Computed values

compound	space group	system	theory	strain perpendicular to the (0001) plane [%]
rhombohedral Hf4N3	#166	(0001)-plane biaxial strain: -3%	r2SCAN meta-GGA	1.944
rhombohedral Ge5Si8C	#160	(0001)-plane biaxial strain: -2%	r2SCAN meta-GGA	0.794
trigonal Sn6Ge5Si	#156	(0001)-plane biaxial strain: -1.6%	r2SCAN meta-GGA	0.757
W2SSe2Te	P3m1	-0.8% biaxial strain in the (0001) plane	HSE06+D3	0.290
rhombohedral SnSi7C8	#160	(0001)-plane biaxial strain: +2%	r2SCAN meta-GGA	-0.394
rhombohedral Pb2TiBiSe6	#148	(0001)-plane biaxial strain: -2%	r2SCAN meta-GGA	2.315
trigonal HfTiS2Se2	#164	(0001)-plane biaxial strain: -0.5%	r2SCAN+D3(BJ)	0.231
trigonal In2AlN2As	#156	(0001)-plane biaxial strain: +2%	r2SCAN meta-GGA	-1.307